Computed values

ZnTe in #216, Te-site Cl in the core of the 30° Te-core Shockley partial, dislocation with b = 1/6⟨112⟩ and u = ⟨110⟩ on the (111) slip plane, lowest-energy core found, one defect per 17.3 Å of dislocation by DFT (r2SCAN) => nearest-neighbor distance of Cl at the dislocation core, charge state +1 2.40 Å, q_Löwdin(Cl) at the dislocation core, defect charge q = +1 -0.65 e, distance of the lowest-energy site from the dislocation core centre, charge state +1 1.9 Å, percentage excess in Voronoi volume, in the pristine core, at its preferred site in charge state +1 -0.3 %
short-circuited VN(001)/BaTiO3(001)/VN(001) heterostructure with BaTiO3 in the tetragonal P4mm phase, 16 cation planes thick, ending in TiO2 below and BaO above, rock-salt VN strained to fit the film, abrupt single-domain model, polarized toward the top interface, at the interface that the polarization points away from by r2SCAN+rVV10 (remark: not checked against measurements) => distance between the film's outermost cation plane and the first electrode plane 2.21 Å, first-layer buckling of the electrode 0.26 Å, electrode Bader charge (half nearest the interface) 1.04 e/nm², ⟨q_Bader⟩ of the film's outermost O atoms -1.26 e, largest outward offset of the film's O from its terminal cation layer 0.17 Å
Mo-site-doped 2H-MoTe2 (P63/mmc) with an atomic ratio Sn/(Mo + Sn) of 4.17% (5.4×10²⁰ cm⁻³), layered bulk, ordered array of neutral dopants, undoped r2SCAN+rVV10 cell by r2SCAN+rVV10 (remark: not checked against measurements) => mean linear strain ε_lin if the fixed-cell constraint were released 0.395 %, eigenstrain along the c axis -0.358 %, relative change in lattice parameter perpendicular to c at zero stress 0.771 %, linear lattice strain per unit dopant concentration 7.30 Å^3, calculated lattice-strain contribution to the doping-induced band gap change -0.039 eV
antiferrodistortive SrTiO3, Pt at the Ti position (Pt_Ti), net magnetization 1 μB (q = +1), 0 μB (q = 0) by HISS (remark: depends on the cell's size; may include a distortion of the host itself) => ΔQ in the one-dimensional configuration coordinate diagram (+1/0) 1.40 amu^½ Å, maximum ionic displacement between the +1 and 0 charge states 0.07 Å
monoclinic HfO2 in P21/c, W on Hf's site next to interstitial H, net spin 0 μB at charge +3 and 1 μB at charge +2 by HISS (remark: the pair isn't bound at some charges; this method missed its lab check) => (3+/2+) level relative to the valence band maximum 2.95 eV, (3+/2+) level's depth below the conduction band minimum 3.63 eV
Si(111), with one OH on each top Si atom, reaction O-H* + InMe3 → O-InMe2* + CH4 (first ligand exchange), 1.15 nm² supercell by transition-state theory on r2SCAN+rVV10 (remark: this method missed its lab check on barriers) => common logarithm of the reaction rate in s⁻¹ per open site under 1 Torr of reactant gas at 100 °C 2.4, common logarithm of the reaction rate in s⁻¹ per open site under 1 Torr of reactant gas at 200 °C 1.7, common logarithm of the reaction rate in s⁻¹ per open site under 1 Torr of reactant gas at 300 °C 1.2, common logarithm of the reaction rate in s⁻¹ per open site under 1 Torr of reactant gas at 400 °C 0.9, base-10 logarithm of the forward reaction rate constant (s⁻¹) from the adsorbed complex at 100 °C 5.5, base-10 logarithm of the forward reaction rate constant (s⁻¹) from the adsorbed complex at 200 °C 7.0
Sc in place of one W atom 4.4 Å below the W(110) surface by rev-vdW-DF2 (remark: this method missed its lab check on pure metals) => substitutional energy of Sc at the W site (μ_Sc and μ_W from the pure solids) -0.02 eV
isolated Al2O3(100) slab of 6 cation layers built from the θ phase (C2/m), p(2×1), on each face 1 O each exchanged for 2 Cl per 33 Å² cell, hkl on a = 11.8, b = 2.9, c = 5.6 Å by LDA on r2SCAN+rVV10 geometries (remark: not checked against measurements) => surface energy σ (mean of both faces, relative to the crystal and free HCl and H2O at 0 K) 1.06 J/m2, energy of formation from bulk α-phase (corundum, R-3c), free HCl and free H2O at 0 K 307.8 meV per cation, energy above α (corundum, R-3c) of the parent bulk crystal 127.8 meV per cation, oxygen-to-chlorine substitution energy of the bare film per O replaced by 2 Cl (reactant HCl, byproduct H2O, negative if favorable) 0.303 eV, vacuum-level difference ΔE_vac between the two sides (absolute value) 0.00 eV
amorphous InGaZnO4 of low density (5.53 g/cm³), In atom (bonded to 6 O; 3.21 Å from the defect) at an O vacancy with one H 2.2 Å away (charge -1; as H on metal; the missing O was bonded to 2 In and 1 Ga; the metals nearest to the vacant site are In at 1.4 Å, In at 1.9 Å, Ga at 2.9 Å, Zn at 3.0 Å and Ga at 3.1 Å) by DFT (r2SCAN) (remark: not checked against measurements; a learned potential made the glass; it may ionize in a larger cell; metals trap two of the electrons, and in HSE06 such forms are almost never as stable as charge +1; without the cell's charged background, about 0.2 eV higher per unit of positive charge; with the core hole its sign may differ) => In 1s XPS binding energy shift (initial-state approximation) referenced to the mean of all In sites in the defect-free film -0.17 eV, initial-state In 1s core-level shift (CLS) from the same atom's binding energy in the pristine structure -0.07 eV
polar Pca2₁ phase of Hf0.5Zr0.5O2 with 9.38 cat.% Sc and 9.38 cat.% P, σ = 0, single SQS configuration, Hf13Zr13Sc3P3O64 by DFT (r2SCAN) (remark: not checked against measurements) => lattice parameter a 5.312 Å, lattice parameter b 5.022 Å, cell length c 5.070 Å
α-BeO, In in an interstitial position (In_i), at the lowest point of the migration energy curve by DFT-PBEsol (remark: a rival form or path lies close; not checked against measurements) => relaxation volume (charge state +1, electron reservoir at the VBM) 26.2 Å^3, defect relaxation volume in charge state +1 at E_F = E_CBM 33.9 Å^3
nitrogen incorporated in place of oxygen in an amorphous oxide of In, Ga and Zn in the atomic ratio 3:1:1, where the host O had one 1.92 Å bond to Zn and two bonds to In of 2.06 and 2.08 Å by HISS (remark: a learned potential made the glass; not checked against measurements, and a related check on crystals missed; a single hole may be bound too weakly; one site in one model; includes a lasting rearrangement of the glass) => (+/0) level's depth below the conduction band minimum 0.97 eV, (+/0) level relative to the valence band maximum 2.06 eV
wurtzite GaN with 4.17% Li and 4.17% P on the cation sublattice, zero stress, single Ga44Li2P2N48 SQS, homogeneous polarization switching via the nonpolar h-BN-like phase by DFT-PBEsol (remark: not checked against measurements) => barrier height for polarization switching 434.6 meV per formula unit, energy difference between the reversed and initial states at fixed dopant positions 2.3 meV per formula unit, P_sp (half the switching charge along c) 135.1 μC/cm²
amorphous oxide of In and Zn in the atomic ratio 5:1, O atom (bonded to 4 In; to 3 In and 1 Zn without the defect; 2.28 Å from the defect) at an O vacancy with one H 3.4 Å away (charge -1; as H on metal; the missing O was bonded to 3 In and 1 Zn; the metals nearest to the vacant site are In at 1.7 Å, In at 2.0 Å, In at 2.4 Å, In at 2.5 Å and Zn at 3.7 Å) by HSE06 on r2SCAN geometries (remark: such values missed their lab check; a learned potential made the glass; the structure isn't a minimum in HSE06; it may ionize in a larger cell; metals trap two of the electrons, and in HSE06 such forms are almost never as stable as charge +1) => C_Q (e²qQ/h) of ¹⁷O -4.01 MHz
Cl substituting for Si at the metastable form of the coincidence interface of Si-terminated NiSi2(111) with N-terminated TiN(111), 1 solute per 0.88 nm², 7:12 surface unit cell match, twist angle 10.9°, TiN strain -2.8% and -2.8% by DFT (r2SCAN) (remark: not checked against measurements; an idealized interface, with no sites tried inside the TiN; the clean interface may be only metastable; the conductor would break within itself first; the fracture surfaces are metastable) => substitutional-solute segregation energy to the NiSi2 fracture surface from bulk NiSi2 (negative for favorable segregation) -4.99 eV
HfF4 (100) surface, ligand transfer F* + TiCl4 → Cl* + TiFCl3, which hands Cl to a top Hf atom (originally bonded to 6 F; already with 1 Cl in place of as many F), 1.52 nm² surface cell by transition-state theory on ωB97M-V//r2SCAN+rVV10 (remark: r2SCAN+rVV10 missed its lab check on barriers; a lower path may exist; the barrier may be largely the molecule's release from another site; the products lie above the transition state) => log10 of the gas-surface reaction rate per open site in s⁻¹ at 1 Torr and 150 °C, gas phase as the initial state -1.2, log10 of the gas-surface reaction rate per open site in s⁻¹ at 1 Torr and 250 °C, gas phase as the initial state -0.8, log10 of the gas-surface reaction rate per open site in s⁻¹ at 1 Torr and 350 °C, gas phase as the initial state -0.6, log10 of the surface reaction rate constant in s⁻¹ at 150 °C, from the adsorbed state 0.9, log10 of the surface reaction rate constant in s⁻¹ at 250 °C, from the adsorbed state 3.2, log10 of the surface reaction rate constant in s⁻¹ at 350 °C, from the adsorbed state 4.9